Formula	Case	Functional	Remark	Lowest-energy charge state over the entire Si0.75Ge0.25 bandgap [e]
V_O near the SiO2/Si0.75Ge0.25(110) interface, Si0.75Ge0.25 strained to Si	within a-SiO2, 0.3 Å beyond interface 1, first shell of 2 Si	TASK	one site in one model; shallow levels aren't counted	0.00